Calculated properties

We ran HSE06 ΔSCF on r2SCAN+rVV10 geometries on an N atom (in C6H18HfN3; bonded to 2 C and Hf; one of 3 alike) of the adsorbed product of the step N-H* + Hf(NMe2)4 → N-Hf(NMe2)3* + HNMe2 on AlN(10-10) with coadsorbed NH2 and H, one on each first-layer Al and N atom, respectively (coverage 1.08 per nm²) (remark: its lab check passed, but had no case like this; the product may have lower forms) and found that its binding energy E_b of the nitrogen 1s level with respect to the vacuum level of the surface without adsorbates (calibrated to one measured line) is 401.42 eV and its N 1s chemical shift referenced to the substrate's own N 1s line is 0.48 eV.